polar o-Hf0.5Zr0.5O2 (Pca2_1) with a cation sublattice that is 12.5% W and 6.25% vacant, the vacancies compensating the W (stress-free cell, one SQS of composition Zr14Hf12W4O64, uniform +P to -P reversal, polar ↔ spacer layers) was studied in GGA-PBEsol (remark: not checked against measurements; the polar phase is strongly distorted), where its switching barrier equals 48.1 meV per formula unit, its energy of the reversed state relative to the start, with the dopants left in place equals 37.7 meV per formula unit and its spontaneous polarization (half the charge switched along c) equals 41.7 μC/cm². ZrO2 in space group Pca2₁ (No. 29) (biaxial strain +1% in the (111) film plane, domain-wall-free switching through Pbcm with oxygen anions penetrating the cation planes) was studied in r²SCAN (remark: not checked against measurements), where its switching barrier equals 153.2 meV per formula unit and its spontaneous polarization (half the charge switched along c) equals 69.7 μC/cm². (Mg, Ti)-codoped w-AlN with Mg on 8.33% and Ti on 8.33% of cation sites (stress-free, one Al40Mg4Ti4N48 SQS, most favourable unconstrained ferroelectric reversal path identified in a cell of 48 f.u.) was studied in r2SCAN+rVV10 (remark: not checked against measurements), where its switching barrier equals 79.3 meV per formula unit. Within r²SCAN, ZrO2 (polar orthorhombic, No. 29) doped with Gd and Ta on 12.5% and 12.5% of the cation sites respectively (cell relaxed to zero stress, single Zr24Gd4Ta4O64 SQS, all units switched together via the tetragonal structure) (remark: not checked against measurements) is found to have a switching barrier of 22.7 meV per formula unit, an energy of the reversed state relative to the start, with the dopants left in place of -3.0 meV per formula unit and a spontaneous polarization (half the charge switched along c) of 48.9 μC/cm². Within HSE06 on r2SCAN+rVV10 geometries, wurtzite Al0.75Sc0.25N with Be on 18.8% of the cation sites and compensating vacancies on 6.25% of the N sites (stress-free, one quasi-random Al27Sc12Be9N45 cell, lowest unconstrained path found for polarization reversal in 48 formula units) (remark: not checked against measurements) is found to have a switching barrier of 37.7 meV per formula unit. Pca2_1 Hf0.5Zr0.5O2:(Gd,Ga) with 6.25% Gd and 6.25% Ga on the cation sublattice and 3.12% charge-compensating V_O on the O sublattice (stress-free, one Hf14Zr14Gd2Ga2O62 SQS, most favourable unconstrained ferroelectric reversal path identified in a cell of 32 f.u.) was studied in LDA (remark: not checked against measurements; may be too low), where its switching barrier equals 58.8 meV per formula unit. Within GGA-PBEsol, HfO2:Al (Pca2₁, 6.25% cation-site substitution, 1.56% of O sites vacant for charge balance) ((001) epitaxial film, -1% biaxial strain, alloy modeled by one Hf30Al2O63 SQS, polarization reversal of 32 formula units along the lowest path found without constraints) (remark: not checked against measurements; the path passes a structure below both polar states) is found to have a switching barrier of 37.2 meV per formula unit. Within r2SCAN+rVV10, HfO2 (polar orthorhombic, No. 29) doped with Lu and Nb on 3.12% and 3.12% of the cation sites respectively (cell relaxed to zero stress, single Hf30LuNbO64 SQS, all units switched together via the tetragonal structure) (remark: not checked against measurements) is found to have a switching barrier of 77.6 meV per formula unit, an energy of the reversed state relative to the start, with the dopants left in place of -1.1 meV per formula unit and a spontaneous polarization (half the charge switched along c) of 53.9 μC/cm². Within r2SCAN+rVV10, 50% Zr-substituted polar orthorhombic HfO2 (Pca21) with layer-by-layer dopant filling of adjacent cation planes normal to a (no applied stress, Hf16Zr16O64 supercell, polarization reversed uniformly by way of the tetragonal phase) (remark: not checked against measurements) is found to have a switching barrier of 61.6 meV per formula unit, an energy of the reversed state relative to the start, with the dopants left in place of 0.0 meV per formula unit and a spontaneous polarization (half the charge switched along c) of 53.9 μC/cm². ZrO2:Ba (Pca2₁, 3.12% cation-site substitution, 1.56% of O sites vacant for charge balance) ((111)-oriented film at +2% epitaxial strain, biaxial, one Zr31BaO63 special quasirandom structure, uniform switching in which polar layers become spacers and vice versa) was studied in LDA (remark: not checked against measurements), where its switching barrier equals 36.6 meV per formula unit, its energy of the reversed state relative to the start, with the dopants left in place equals 17.9 meV per formula unit and its spontaneous polarization (half the charge switched along c) equals 47.4 μC/cm². Within GGA-PBEsol, HfO2:Nd (Pca2₁, 6.25% cation-site substitution, 1.56% of O sites vacant for charge balance) (stress-free, one Hf30Nd2O63 SQS, most favourable unconstrained ferroelectric reversal path identified in a cell of 32 f.u.) (remark: not checked against measurements) is found to have a switching barrier of 47.7 meV per formula unit. Within HSE06 on r2SCAN+rVV10 geometries, Hf0.5Zr0.5O2:Y (Pca2₁, 6.25% cation-site substitution, 1.56% of O sites vacant for charge balance) ((001)-oriented film at -3% epitaxial strain, biaxial, one Hf15Zr15Y2O63 special quasirandom structure, uniform switching through the t-phase) (remark: not checked against measurements) is found to have a switching barrier of 43.8 meV per formula unit. Hf0.5Zr0.5O2:Nd (Pca2₁, 12.5% cation-site substitution, 3.12% of O sites vacant for charge balance) (fully relaxed, one Hf14Zr14Nd4O62 SQS, uniform shift-across (SA) switching path through Pbcm, O passing through the cation planes) was studied in LDA (remark: not checked against measurements), where its switching barrier equals 158.4 meV per formula unit, its energy of the reversed state relative to the start, with the dopants left in place equals 27.5 meV per formula unit and its spontaneous polarization (half the charge switched along c) equals 70.1 μC/cm². polar orthorhombic (Pca21) HfO2 with Fe on 6.25% of the cation sites and compensating vacancies on 1.56% of the O sites (stress-free, one quasi-random Hf30Fe2O63 cell, uniform polarization reversal with the polar and spacer layers swapping roles) was studied in r²SCAN (remark: not checked against measurements; another path to the same state is lower), where its switching barrier equals 58.7 meV per formula unit. Within LDA, (Ca, Ti)-codoped w-AlN with Ca on 12.5% and Ti on 12.5% of cation sites (stress-free, one Al36Ca6Ti6N48 SQS, most favourable unconstrained ferroelectric reversal path identified in a cell of 48 f.u.) (remark: not checked against measurements) is found to have a switching barrier of 58.3 meV per formula unit. wurtzite Al0.75Sc0.25N with Ga on 8.33% of the cation sites ((0001) film at -1% biaxial strain, one quasi-random Al32Sc12Ga4N48 cell, lowest unconstrained path found for polarization reversal in 48 formula units) was studied in GGA-PBEsol (remark: not checked against measurements), where its switching barrier equals 82.5 meV per formula unit. Within r²SCAN, ZrO2:Ti (Pca2₁, Ti on 6.25% of cation sites) ((111) epitaxial film, -1% biaxial strain, alloy modeled by one Zr30Ti2O64 SQS, polarization reversal of 32 formula units along the lowest path found without constraints) (remark: not checked against measurements) is found to have a switching barrier of 24.1 meV per formula unit. Within GGA-PBEsol, HfO2:Sr (Pca2₁, 3.12% cation-site substitution, 1.56% of O sites vacant for charge balance) ((001) epitaxial film, 0% biaxial strain, alloy modeled by one Hf31SrO63 SQS, polarization reversal of 32 formula units along the lowest path found without constraints) (remark: not checked against measurements) is found to have a switching barrier of 34.0 meV per formula unit. Within HSE06 on r2SCAN+rVV10 geometries, Pca21-phase ZrO2 with silicon on 6.25% of its cation sites and charge-uncompensated vacancies on 1.56% of its O sites (fully relaxed, one Zr30Si2O63 SQS, uniform shift-across (SA) switching path through Pbcm, O passing through the cation planes) (remark: not checked against measurements) is found to have a switching barrier of 184.2 meV per formula unit. Within HSE06 on r2SCAN+rVV10 geometries, Hf0.5Zr0.5O2 (polar orthorhombic, No. 29) doped with Sc and Ta on 12.5% and 12.5% of the cation sites respectively (fully relaxed, one Hf12Zr12Sc4Ta4O64 SQS, uniform shift-across (SA) switching path through Pbcm, O passing through the cation planes) (remark: not checked against measurements) is found to have a switching barrier of 170.1 meV per formula unit. Within LDA, Al0.67Sc0.33N (wurtzite), B content 8.33% of cation sites ((0001) thin film, in-plane biaxial strain -3%, one Al28Sc16B4N48 quasirandom supercell, homogeneous ferroelectric switching along the path through the planar h-BN-like configuration) (remark: not checked against measurements) is found to have a switching barrier of 301.9 meV per formula unit and an energy of the reversed state relative to the start, with the dopants left in place of 13.4 meV per formula unit. Within HSE06 on r2SCAN+rVV10 geometries, HfO2:Dy (Pca2₁, 12.5% cation-site substitution, 3.12% of O sites vacant for charge balance) (fully relaxed, one Hf28Dy4O62 SQS, uniform shift-across (SA) switching path through Pbcm, O passing through the cation planes) (remark: not checked against measurements) is found to have a switching barrier of 203.4 meV per formula unit. Pca2_1 HfO2:(Al,Ti) with 6.25% Al and 3.12% Ti on the cation sublattice and 1.56% charge-compensating V_O on the O sublattice (stress-free cell, one SQS of composition Hf29Al2TiO63, uniform +P to -P reversal, polar ↔ spacer layers) was studied in HSE06 on r2SCAN+rVV10 geometries (remark: not checked against measurements; may be too low, as this method's own top may lie elsewhere), where its switching barrier equals 29.8 meV per formula unit. Pca2_1 Hf0.5Zr0.5O2:(Gd,Ga) with 3.12% Gd and 3.12% Ga on the cation sublattice and 1.56% charge-compensating V_O on the O sublattice (cell relaxed to zero stress, single Hf15Zr15GdGaO63 SQS, all units switched together via the tetragonal structure) was studied in r2SCAN+rVV10 (remark: not checked against measurements), where its switching barrier equals 38.9 meV per formula unit, its energy of the reversed state relative to the start, with the dopants left in place equals 21.0 meV per formula unit and its spontaneous polarization (half the charge switched along c) equals 47.5 μC/cm². ZrO2:Gd (Pca2₁, 6.25% cation-site substitution, 1.56% of O sites vacant for charge balance) ((111)-oriented film at -1% epitaxial strain, biaxial, one Zr30Gd2O63 special quasirandom structure, uniform switching through the t-phase) was studied in r²SCAN (remark: not checked against measurements), where its switching barrier equals 29.8 meV per formula unit, its energy of the reversed state relative to the start, with the dopants left in place equals 18.2 meV per formula unit and its spontaneous polarization (half the charge switched along c) equals 47.7 μC/cm². polar orthorhombic (Pca21) Hf0.5Zr0.5O2 with Ta on 3.12% of the cation sites and N on 1.56% of the anion sites (cell relaxed to zero stress, single Zr16Hf15TaO63N SQS, all units switched together via the tetragonal structure) was studied in GGA-PBEsol (remark: not checked against measurements), where its switching barrier equals 58.5 meV per formula unit, its energy of the reversed state relative to the start, with the dopants left in place equals -0.3 meV per formula unit and its spontaneous polarization (half the charge switched along c) equals 54.3 μC/cm². Within r2SCAN+rVV10, wurtzite Al0.75Sc0.25N with B on 4.17% of the cation sites (stress-free, one quasi-random Al34Sc12B2N48 cell, lowest unconstrained path found for polarization reversal in 48 formula units) (remark: not checked against measurements) is found to have a switching barrier of 63.1 meV per formula unit. Within HSE06 on r2SCAN+rVV10 geometries, GaN (wurtzite), Lu content 8.33% of cation sites ((0001) epitaxial film, +1% biaxial strain, alloy modeled by one Ga44Lu4N48 SQS, polarization reversal of 48 formula units along the lowest path found without constraints) (remark: not checked against measurements) is found to have a switching barrier of 94.0 meV per formula unit. Within LDA, HfO2 (polar orthorhombic, No. 29) doped with In and Nb on 3.12% and 3.12% of the cation sites respectively (fully relaxed, one Hf30InNbO64 SQS, uniform shift-across (SA) switching path through Pbcm, O passing through the cation planes) (remark: not checked against measurements) is found to have a switching barrier of 159.4 meV per formula unit, an energy of the reversed state relative to the start, with the dopants left in place of 0.0 meV per formula unit and a spontaneous polarization (half the charge switched along c) of 67.4 μC/cm². Within LDA, Hf0.5Zr0.5O2:Ga (Pca2₁, 18.8% cation-site substitution, 4.69% of O sites vacant for charge balance) (fully relaxed, one Hf13Zr13Ga6O61 SQS, uniform shift-across (SA) switching path through Pbcm, O passing through the cation planes) (remark: not checked against measurements) is found to have a switching barrier of 144.6 meV per formula unit, an energy of the reversed state relative to the start, with the dopants left in place of 2.1 meV per formula unit and a spontaneous polarization (half the charge switched along c) of 85.7 μC/cm². Within GGA-PBEsol, Pca2_1 ZrO2:La with 6.25% La on the cation sublattice and 1.56% compensating plus 1.56% uncompensated V_O on the O sublattice (stress-free cell, one SQS of composition Zr30La2O62, uniform +P to -P reversal, polar ↔ spacer layers) (remark: not checked against measurements) is found to have a switching barrier of 42.8 meV per formula unit, an energy of the reversed state relative to the start, with the dopants left in place of 30.6 meV per formula unit and a spontaneous polarization (half the charge switched along c) of 46.4 μC/cm². Within LDA, HfO2:Ba (Pca2₁, 3.12% cation-site substitution, 1.56% of O sites vacant for charge balance) (film orientation (111), biaxial strain 0%, one Hf31BaO63 SQS, switching path: uniform, via Pbcm, oxygen through the cation planes) (remark: not checked against measurements) is found to have a switching barrier of 155.0 meV per formula unit, an energy of the reversed state relative to the start, with the dopants left in place of -0.2 meV per formula unit and a spontaneous polarization (half the charge switched along c) of 64.5 μC/cm².